- orthorhombic BCGaRh₂Y (space group Fmm2): r²SCAN (remark: doubtful: the cell and its end members may not have kept one structure) formation energy referenced to the I4/mmm phases of YRh₂B₂C and YRh₂Ga₂C -2.939 meV/atom